Calculated properties

Compound & Space group & Method & Imaginary part of the interband dielectric function at 0.5 eV & Imaginary part of the interband dielectric function at 0.75 eV & Imaginary part of the interband dielectric function at 1 eV & Imaginary part of the interband dielectric function at 1.25 eV & Imaginary part of the interband dielectric function at 1.5 eV & Imaginary part of the interband dielectric function at 2 eV \\
\hline
La$_3$Ru$_2$B$_2$N$_3$ & I4/mmm & r2SCAN meta-GGA & 26 & 26 & 16 & 8.1 & 8.7 & 10 \\